| formula | system | method | remark | result |
|---|---|---|---|---|
| bare Au(111) | ordered monolayer of the phosphonic acid C10H6F17O3P (R-PO(OH)2 → RPO3H* + ½ H2, R = 1H,1H,2H,2H-perfluorodecyl), 2.75 molecules per nm², 1 per cell | r2SCAN+rVV10 on rev-vdW-DF2 geometries | not checked against measurements; without the herringbone reconstruction | ΔE_rxn per molecule (vs uncoated surface + gas, negative if favourable) -1.34 eV; WF of the uncoated surface 5.28 eV |
| pristine Cu(100) | ordered monolayer of the phosphonic acid C10H6F17O3P (R-PO(OH)2 → RPO3* + H2, R = 1H,1H,2H,2H-perfluorodecyl), 3.16 molecules/nm², 1 per cell | BEEF-vdW on rev-vdW-DF2 geometries | not checked against measurements | ΔE_rxn per molecule (vs uncoated surface + gas, negative if favourable) -1.68 eV; WF of the uncoated surface 4.73 eV |
| pristine W(110) | ordered monolayer of the thiol C8H18S (R-SH → RS* + ½ H2, R = octyl), 4.04 molecules/nm², 2 per cell | optB88-vdW on rev-vdW-DF2 geometries | not checked against measurements | ΔE_rxn per molecule (vs uncoated surface + gas, negative if favourable) -3.15 eV |
| bare α-Al2O3(0001) | ordered monolayer of the thiol C6HF5S (R-SH → RS* + H*, R = pentafluorophenyl, H* on a surface anion), 2.56 molecules per nm², 1 per cell | r2SCAN+rVV10 on rev-vdW-DF2 geometries | not checked against measurements | ΔE_rxn per molecule (vs uncoated surface + gas, negative if favourable) -2.25 eV |